Calculated properties

When Sn substituting for Si in Zn2GeSiP4 (space group I-4) (1 in 4) is calculated with DFT-HSE06, the calculated widest gap near the Fermi level is 1.927 eV and the calculated gap between filled and empty levels is 1.927 eV.
We ran DFT-HSE06 on the neutral Mn vacancy (V$_{\mathrm{Mn}}$) in Al$_5$Mn$_2$Y (space group I4/mmm) (calculated in a cell of 32 atoms) and found that its density of states within about 0.4 eV of the Fermi level is 0.327 states/eV per atom, its spin polarisation near the Fermi level is -31.00 %, its net spin moment of the cell is 24.07 μB and its largest spin moment on one atom is 3.772 μB.
When Ni incorporated on the Pt sublattice (Ni$_{\mathrm{Pt}}$) in BPt$_2$Y (space group P3$_2$12) (1-in-18 replacement) is calculated with SOGGA11, the substitution energy is 0.95 eV.
We ran DFT-r2SCAN on MgSb$_2$Sn (space group I-42d) and found that its lattice constant a is 6.562 Å and its lattice constant c is 12.92 Å.
We ran r²SCAN+rVV10 on a neutral In vacancy (site 1 of 2) in Ag15In4Sn (space group P4/mmm) (40-atom cell) and found that its density of states within about 0.4 eV of the Fermi level is 0.287 states/eV per atom.
When Ag4Hg2Sn2S5ClSe2 (space group Cm) (far pair) is calculated with DFT-r2SCAN (remark: doubtful), the interaction energy of the pair (negative for attraction) is -0.741 eV.
When a (11-20)-oriented CuIn$_4$Pt$_2$ surface (space group R-3m) (slab thickness = 6.4 Å) is calculated with DFT (LDA) (remark: doubtful: it includes the strain energy of another functional's geometry), the surface energy is 1.19 J/m2.
We ran DFT-r2SCAN on the (110) surface of zinc-blende AlAs (space group F-43m) (8.0 Å film) and found that its surface energy is 0.85 J/m2.
We ran SG4 on a neutral Mo-on-Ti antisite (Mo$_{\mathrm{Ti}}$) in Mo$_7$Ti (space group P4/mmm) (calculated in a cell of 32 atoms) and found that its density of states within about 0.4 eV of the Fermi level is 0.536 states/eV per atom.
When CoNi$_5$Pd (space group R3m) is calculated with DFT-r2SCAN (remark: without LO-TO splitting), the highest zone-center phonon is 286 cm-1.
When a (110)-oriented ordered InAs$_{0.4}$Sb$_{0.6}$ surface (space group C2/m) (slab thickness = 7.8 Å) is calculated with DFT-PBEsol (remark: doubtful: the cells may differ in a second way, such as a distortion that only some of them made, so their differences needn't come from the stated change), the surface energy is 0.39 J/m2.
We ran DFT-HSE06 on Ag$_2$GaGeInO$_6$ (space group C2) and found that its calculated band gap is 2.18 eV.
When AgC$_2$Na (space group P4/mmm) is calculated with MS-PBEl, the volume is 19.4 Å³/atom.
We ran DFT-r2SCAN on Zn incorporated on the Ga sublattice (Zn$_{\mathrm{Ga}}$) in Ga$_2$LaPdRh (space group I-4m2) (1-in-10 replacement) and found that its lattice constant a is 4.253 Å, its lattice constant c is 10.55 Å, its mean distance from the doped site to its 5 nearest neighbours is 2.547 Å and its change in volume per atom is -0.188 %.
When Pt$_3$Sr$_2$Zn$_6$ (space group P-62m) is calculated with DFT-PBEsol, the bulk modulus is 72 GPa.
We ran DFT-HSE06 on Ag$_2$Cu$_4$Ni (space group I4mm) (remark: doubtful: it includes the strain energy of another functional's geometry) and found that its formation energy is 0.09 eV/atom.
When I incorporated on the Te sublattice (I$_{\mathrm{Te}}$) in Sb$_2$Se$_2$Te (space group R-3m) (1-in-7 replacement) is calculated with PET-OMat-S+D3(BJ) (machine-learned potential), the substitution energy is -0.49 eV.
We ran DFT-PBEsol on RbBr2Cl (space group P-1) and found that its lattice constant a is 6.142 Å, its lattice constant b is 7.336 Å and its lattice constant c is 8.679 Å.
When IrLaOSb (space group P4/nmm) is calculated with SevenNet-l3i5 (machine-learned potential), the shear modulus (Hill average) is 21.81 GPa, the Young's modulus (Hill average) is 59.69 GPa, the elastic constant C11 is 130.8 GPa, the elastic constant C12 is 89.79 GPa, the elastic constant C13 is 58.58 GPa and the elastic constant C33 is 70.59 GPa.
We ran r²SCAN+D3(BJ) on the neutral Bi self-interstitial (Bi$_{\mathrm{i}}$) in Bi$_2$CaSn$_2$ (space group Cmcm) (calculated in a cell of 30 atoms) and found that its density of states within about 0.4 eV of the Fermi level is 0.462 states/eV per atom.
When a (11-20)-oriented Au$_2$Ga$_2$LaZn surface (space group P-3m1) (slab thickness = 8.8 Å) is calculated with DFT-PBEsol, the work function is 4.05 eV.
When a neutral Cu-on-Ti antisite (Cu$_{\mathrm{Ti}}$) in Al$_4$CoCuTi$_2$ (space group R-3m) (32-atom cell, chemical potentials of the pure elements) is calculated with DFT-HSE06 (remark: doubtful: it includes the strain energy of another functional's geometry), the formation energy is -1.73 eV.
We ran DFT-HSE06 on LaInF6 (space group Fm-3m) and found that its calculated widest gap near the Fermi level is 8.150 eV and its calculated gap between filled and empty levels is 8.150 eV.
We ran DFT-PBEsol on W incorporated on the Ti sublattice (W$_{\mathrm{Ti}}$) (site 3 of 3) in PtSi$_4$Ti$_3$ (space group Pm) (1-in-12 replacement) and found that its density of states within about 0.4 eV of the Fermi level is 0.608 states/eV per atom.
When SiO2 (amorphous) is measured, the ionisation energy is 9.4 eV. When the (001) surface of stishovite (SiO2) (space group P42/mnm) (9.4 Å film) is calculated with r²SCAN+D3(BJ), the ionization potential is 7.01 eV.
When a neutral Al vacancy (next to 10 Al and 1 Co) in FeCoAl12 (space group Amm2) (28-atom cell) is calculated with DFT-r2SCAN, the density of states within about 0.4 eV of the Fermi level is 0.312 states/eV per atom.
We ran DFT-r2SCAN on Rh7Al3 (space group C2/m) and found that its volume is 13.6 Å³/atom.
When Zr5NbC5 (space group C2/m) is calculated with DFT-PBEsol, the elastic Debye temperature is 644.9 K.
When a (11-20)-oriented AlPSZn surface (space group R3m) (slab thickness = 5.7 Å) is calculated with DFT (LDA), the calculated band gap is 1.16 eV.
We ran DFT-PBEsol on MgCd4Zn3S8 (space group Cm) and found that its formation energy is -0.79 eV/atom.
We ran HSE12s on the neutral La self-interstitial (La$_{\mathrm{i}}$) in Cl$_3$H$_2$ILa$_2$ (space group P3m1) (calculated in a cell of 32 atoms) (remark: doubtful: the cells may differ in a second way, such as a distortion that only some of them made, so their differences needn't come from the stated change) and found that its calculated widest gap near the Fermi level is 3.592 eV.
When Pt incorporated on the Al sublattice (Pt$_{\mathrm{Al}}$) (site 4 of 5) in Al$_3$Ti (space group I4/mmm) (8.33% Pt doping) is calculated with DFT-r2SCAN, the lattice constant a is 3.876 Å, the lattice constant c is 33.12 Å, the mean distance from the doped site to its 12 nearest neighbours is 2.755 Å and the change in volume per atom is -0.292 %.